First-principles data

Q: What does r2SCAN give for MgAgAu4Zn2 in R-3m, #166?
A: The lightness in the CIE L*a*b* color space is 88, the colour parameter a* is 3, the yellowness (b*) is -4 and the chroma C* is 5.

Task: estimate the r2SCAN result for Zr6FeSe2 in P-62m, #189.
Answer: net magnetization 0.080 T and Fermi-level spin polarization 0.0 %